Computed values

| Formula | Symmetry | Case | Theory | Remark | Result |
|---|---|---|---|---|---|
| La<sub>2</sub>Pd<sub>6</sub>B | R-3m, no. 166 | - | r2SCAN | - | shear modulus G 30 GPa; Young modulus 83 GPa |
| CdZnTe2 | I-42d | - | HSE06 with spin-orbit coupling where it matters, at 300 K | - | m*<sub>DOS</sub>,h (HSE06) 0.70 m0 |
| C<sub>4</sub>N<sub>6</sub> | Cmce, no. 64 | - | r2SCAN | - | r2SCAN electronic dielectric constant 2.85 |
| Ca<sub>3</sub>Zn<sub>2</sub>P<sub>4</sub> | C2/m, no. 12 | - | r2SCAN | - | mass per unit volume 3.41 g/cm³; signed distance to the hull of all other phases (positive above) 27 meV per atom; cohesive energy E<sub>c</sub> 3.54 eV per atom |
| Fe<sub>6</sub>CoAl | P4/mmm, no. 123 | - | r2SCAN | - | shear modulus G 91 GPa; Young modulus 232 GPa |
| Mg<sub>3</sub>Nb<sub>6</sub>O<sub>11</sub> | P-3m1, no. 164 | - | HSE06 | - | net spin moment 0.0 μB/atom |
| cubic platinum dibismuthide | - | - | HSE06 with spin-orbit coupling | - | decrease in the HSE06 bandgap on including SOC 0.00 eV |
| Cu<sub>2</sub>Ga<sub>2</sub>Te<sub>3</sub>Se | C2, no. 5 | - | r2SCAN | - | volume 26 A^3/atom |
| Fe3Al2B2 | Cmmm | no spin | r2SCAN | - | calculated electronic band gap 0.0 eV |
| Y<sub>3</sub>CoAl<sub>3</sub> | C2/m, no. 12 | - | r2SCAN | - | mass per unit volume 4.34 g/cm³; signed distance to the hull of all other phases (positive above) 37 meV per atom; cohesive energy E<sub>c</sub> 4.38 eV per atom; DOS(E<sub>F</sub>) 0.65 per eV per atom |
| ordered Cd<sub>0.75</sub>Zn<sub>0.25</sub>Te | I-42m, no. 121 | germanium replacing tellurium (GeTe) | r2SCAN+rVV10, against HSE06's band edges | - | donor ionisation energy (E<sub>C</sub> − E<sub>D</sub>) 1.44 eV; acceptor ionization energy 0.70 eV; deepest defect level measured from the nearest band edge 0.70 eV |
| BaGeTeO<sub>6</sub>(11-22) surface | P312, no. 149 | - | r2SCAN | - | energy of adsorption of H<sub>2</sub>O -0.72 eV |
| Ba<sub>15</sub>Cu<sub>8</sub>ScO<sub>24</sub> | P1, no. 1 | - | r2SCAN+U | - | shear modulus G 37 GPa; Young modulus 96 GPa |
| Hf11N12 | P-1 | interstitial B | r2SCAN | with one N atom pushed out of its site | binding energy of an extra boron atom to the host lattice -3.49 eV; volume occupied by a single inserted B atom 15.0 Å3 |
| BaLaAuS<sub>3</sub> | Cmcm, no. 63 | - | HSE06 | - | calculated smallest direct gap 2.71 eV; calculated band gap with SOC 2.52 eV |
| tetraboron carbide | Cm, no. 8 | interstitial chlorine atom (Cl<sub>i</sub>) | the study of a defect (r2SCAN, against HSE06's band edges) | - | defect formation energy E<sub>f</sub> (E<sub>F</sub> at midgap, most favorable chemical potentials) 8.71 eV; energy to form the interstitial from its elemental reservoir at a mid-gap Fermi level 7.26 eV |